Simulation summary

GGA-PBEsol gives CdGeH2O4 (Pm) (-1% biaxial strain in the (001) plane) a CBM effective mass of 0.26 m_0.
PBEsol+U predicts that O9Pb3Ti2Zr (P4mm) has a CBM effective mass of 0.33 m_0.